| Formula | Space group | Theory | Result |
|---|---|---|---|
| VIr2Pd | Amm2 | r2SCAN | states at Fermi level with spin-orbit coupling 0.67 per eV per atom |
| InSnSr | P6$_3$/mmc | r2SCAN | states at Fermi level with spin-orbit coupling 0.12 per eV per atom |
| Al$_4$InLa$_2$Pt$_3$ | P$\bar{4}$m2 | r2SCAN | states at Fermi level with spin-orbit coupling 0.59 per eV per atom |
| Hf$_2$NbSb | P4/mmm | r2SCAN | states at Fermi level with spin-orbit coupling 0.59 per eV per atom |
| ScHf7Zr2 | Cmmm | r2SCAN | states at Fermi level with spin-orbit coupling 0.88 per eV per atom; cohesive energy with spin-orbit coupling 5.68 eV/atom |
| Mg6Ga5Sn | Immm | r2SCAN | states at Fermi level with spin-orbit coupling 0.31 per eV per atom |
| Mg$_3$Pt$_3$Zn$_2$ | Immm | r2SCAN | states at Fermi level with spin-orbit coupling 0.26 per eV per atom; cohesive energy with spin-orbit coupling 3.63 eV/atom |
| AgBi$_2$Pd$_9$ | P4/mmm | r2SCAN | states at Fermi level with spin-orbit coupling 0.55 per eV per atom |
| Sc2Pd5Pt | Pbam | r2SCAN | states at Fermi level with spin-orbit coupling 0.64 per eV per atom |
| LiPbPd | P6$_3$/mmc | r2SCAN | states at Fermi level with spin-orbit coupling 0.34 per eV per atom |
| Ag$_2$Pd$_5$Sn | I4/mmm | r2SCAN | states at Fermi level with spin-orbit coupling 0.17 per eV per atom |
| CuIr$_2$O$_6$ | P321 | r2SCAN+U | states at Fermi level with spin-orbit coupling 0.62 per eV per atom |